| Formula | Symmetry | Theory | Total magnetic moment per atom [μ_B/atom] |
|---|---|---|---|
| Tl2CdMnCl6 | R-3 | r2SCAN+U+rVV10 | 0.0 |
| As$_{2}$CaCo | P4/nmm, #129 | r2SCAN meta-GGA | 0.0 |
| Ni$_{2}$Pt$_{9}$Zn | P4/mmm, #123 | r2SCAN meta-GGA | 0.0 |
| GaNi$_{15}$Ti$_{4}$ | P4/mmm, #123 | r2SCAN meta-GGA | 0.0 |
| Si$_{2}$TeY$_{5}$ | I4/mcm, #140 | r2SCAN meta-GGA | 0.4 |
| HfO$_{24}$Y$_{15}$ | C2, #5 | r2SCAN meta-GGA | 0.0 |
| FeClF | P42/mmc | r2SCAN+U | 0.0 |
| La2Fe4Co13 | R3m | r2SCAN meta-GGA | 1.7 |